Simulation summary

With DFT-PBEsol, we obtain for the TiPo (10-10) surface (space group P6<sub>3</sub>/mmc, no. 194) (12.9 Å film) a DOS near E<sub>F</sub> (about ±0.2 eV) of 0.937 states/eV per atom.

Calculations on the MgScAu<sub>2</sub> (10-10) surface (space group P6<sub>3</sub>/mmc, no. 194) (11.8 Å film) with DFT-PBEsol yield a DOS near E<sub>F</sub> (about ±0.2 eV) of 0.681 states/eV per atom.

With hybrid DFT (HSE06), we obtain for the (11-20) surface of Hf2ZrTiN4 (space group R-3m) (6.3 Å film) (remark: doubtful) a DOS near E<sub>F</sub> (about ±0.2 eV) of 0.395 states/eV per atom.

Calculations on the (100) surface of LaRh2B2N (space group I4/mmm) (7.7 Å film) with MS0 (remark: doubtful) yield a DOS near E<sub>F</sub> (about ±0.2 eV) of 0.313 states/eV per atom.

Calculations on a (311)-oriented surface of Te (tellurium) (space group Pm-3m, no. 221) (10.5 Å film) with DFT-PBEsol yield a DOS near E<sub>F</sub> (about ±0.2 eV) of 0.496 states/eV per atom.

With DFT (r2SCAN), we obtain for the (010) surface of V4Cr3 (space group Cm) (7.2 Å film) a DOS near E<sub>F</sub> (about ±0.2 eV) of 1.118 states/eV per atom.

With sX-LDA, we obtain for the Mg<sub>2</sub>PdSn<sub>2</sub> (001) surface (space group I4<sub>1</sub>/amd, no. 141) (9.8 Å film) (remark: doubtful) a DOS near E<sub>F</sub> (about ±0.2 eV) of 0.376 states/eV per atom.

With HISS, we obtain for the CoGa<sub>2</sub> (001) surface (space group Cmcm, no. 63) (22.4 Å film) a DOS near E<sub>F</sub> (about ±0.2 eV) of 0.232 states/eV per atom.

With DFT-PBEsol, we obtain for a (10-10) slab of FeB<sub>2</sub> (iron diboride) (about 10 Å thick) a DOS near E<sub>F</sub> (about ±0.2 eV) of 0.402 states/eV per atom, a spin polarization near the Fermi level of -8.10 % and a max. atomic spin moment m<sub>s</sub> of 0.796 μB.

With vdW-DF-C09, we obtain for a 2D sheet of Ta<sub>2</sub>W<sub>3</sub>S<sub>10</sub> (space group Cm, no. 8) (1 layer) a DOS near E<sub>F</sub> (about ±0.2 eV) of 0.321 states/eV per atom.

With N12, we obtain for the Co<sub>2</sub>ZnAl<sub>3</sub> (110) surface (space group P4/mmm, no. 123) (8.1 Å film) a DOS near E<sub>F</sub> (about ±0.2 eV) of 0.578 states/eV per atom, a spin polarization near the Fermi level of -20.92 % and a max. atomic spin moment m<sub>s</sub> of 0.551 μB.

Calculations on the ErPdAsP (100) surface (space group P4/nmm, no. 129) (3.9 Å film) with PBEsol+SOC (remark: doubtful) yield a DOS near E<sub>F</sub> (about ±0.2 eV) of 2.058 states/eV per atom.

With DFT (r2SCAN), we obtain for the (11-20) surface of PdAuIn (space group R-3m) (8.8 Å film) a DOS near E<sub>F</sub> (about ±0.2 eV) of 0.320 states/eV per atom.

Calculations on the Ti<sub>2</sub>VC<sub>3</sub> (100) surface (space group I4/mmm, no. 139) (4.5 Å film) with hybrid DFT (HSE06) (remark: doubtful) yield a DOS near E<sub>F</sub> (about ±0.2 eV) of 0.296 states/eV per atom.

With optPBE-vdW, we obtain for the RhNi<sub>2</sub>Te<sub>6</sub> (11-20) surface (space group P-31m, no. 162) (10.1 Å film) a DOS near E<sub>F</sub> (about ±0.2 eV) of 0.626 states/eV per atom.

Calculations on the (100) surface of Ga2SbS4 (space group I4/m) (10.8 Å film) with DFT (r2SCAN) yield a DOS near E<sub>F</sub> (about ±0.2 eV) of 0.659 states/eV per atom.

Calculations on the LaAgCuGe<sub>2</sub> (100) surface (space group I-4m2, no. 119) (8.5 Å film) with DFT-PBEsol yield a DOS near E<sub>F</sub> (about ±0.2 eV) of 0.548 states/eV per atom.

Calculations on a (110) slab of Ta<sub>3</sub>Nb<sub>4</sub>Rh (about 9 Å thick) with DFT-PBEsol yield a DOS near E<sub>F</sub> (about ±0.2 eV) of 1.192 states/eV per atom.

Calculations on the VRuIrGa (110) surface (space group F-43m, no. 216) (6.4 Å film) with DFT-PBEsol yield a DOS near E<sub>F</sub> (about ±0.2 eV) of 0.612 states/eV per atom and a max. atomic spin moment m<sub>s</sub> of 0.000 μB.

Calculations on a (110) film of AuAg8 (about 12 Å thick ({100} on the underlying cubic axes)) with hybrid DFT (HSE06) yield a DOS near E<sub>F</sub> (about ±0.2 eV) of 0.259 states/eV per atom.

With hybrid DFT (HSE06), we obtain for TiTaCo<sub>2</sub> (space group P4/mmm, no. 123) a DOS near E<sub>F</sub> (about ±0.2 eV) of 0.199 states/eV per atom and an average band velocity magnitude at E<sub>F</sub> of 6.356 10⁵ m/s.

With PBEsol+SOC, we obtain for the (101) surface of U3Si (space group I4/mcm) (7.3 Å film) a DOS near E<sub>F</sub> (about ±0.2 eV) of 3.036 states/eV per atom.

With rMS-RPBEl, we obtain for a (111) film of VPd3 (about 11 Å thick, with Pt for the outermost Pd) a DOS near E<sub>F</sub> (about ±0.2 eV) of 0.908 states/eV per atom, a spin polarization near the Fermi level of 47.88 % and a max. atomic spin moment m<sub>s</sub> of 1.671 μB.

Calculations on the Sc<sub>5</sub>AsSe<sub>4</sub> (100) surface (space group Immm, no. 71) (5.7 Å film) with rev-vdW-DF2 yield a DOS near E<sub>F</sub> (about ±0.2 eV) of 0.546 states/eV per atom.